Computed values

hübnerite (WMnO4), (010) facet, on: cation by r2SCAN+U => adsorption energy of O on a metal or metalloid ion 3.33 eV